First-principles data

formula, symmetry, method, result
trigonal ordered Cs1.5K0.5NaBi, "P3m1, #156", r2SCAN+rVV10, electron density of states mass 0.14 m_e; effective density of conduction states at 300 K 1.3e+18 per cm³; distance to the next conduction band 1.51 eV; hole mass 2.9 m_e; hole density of states mass 6.0 m_e; effective density of valence states at 300 K 3.7e+20 per cm³
monoclinic Ba2LaAl2P4, "C2/m, #12", r2SCAN+rVV10, interband ε2 (0.5 eV) 16; interband ε2 (0.75 eV) 8.4; interband ε2 (1 eV) 5.0; interband ε2 (1.25 eV) 2.9; interband ε2 (1.5 eV) 2.0; interband ε2 (2 eV) 3.5
orthorhombic TaNb6Mo5, "Cmmm, #65", r2SCAN, states at Fermi level with spin-orbit coupling 0.65 per eV per atom
monoclinic RhAsP, "P2_1/c, #14", r2SCAN, mean electron mass 1.60 m_e